Calculated properties

alpha-Al2O3 (space group R-3c), Ca on Al's site next to Hf on Al's site, charge -1, spin 1/2, about C3 symmetry, nucleus: Al with 6 O at 1.84 to 2.01 Å, 3.52 Å from the atom with the most spin, mean of 3 alike by HSE => quadrupole coupling eQVzz/h of ²⁷Al -4.34 MHz, field-gradient asymmetry η 0.67, net spin on the atom (in its Voronoi cell) 0.001 electrons, net p spin on the atom (in its PAW sphere) 0.001 electrons
AlN, carbon–hafnium defect pair (C_N–Hf_Al), charge +1, spin 1/2, about C3v symmetry, nucleus: Al with 3 N at 1.87 to 1.89 Å and 1 C at 1.97 Å, 1.97 Å from the atom with the most spin, mean of 3 alike by DD-PBE0 on HSE06 geometries => quadrupole coupling eQVzz/h of ²⁷Al 2.89 MHz, net spin on the atom (in its Voronoi cell) 0.005 electrons
ordered Hf₀.₅Zr₀.₅O₂ (space group No. 7), aluminum–lanthanum defect pair (Al_Hf–La_Hf), polar orthorhombic phase, Hf and Zr in alternate (001) planes, charge -1, spin 1/2, about C1 symmetry, nucleus: Al with 6 O at 1.88 to 2.02 Å, part of the defect, 1.88 Å from the atom with the most spin by r2SCAN on HSE06 geometries (remark: this charge is never the stable one) => quadrupole coupling eQVzz/h of ²⁷Al -5.20 MHz, net spin on the atom (in its Voronoi cell) -0.010 electrons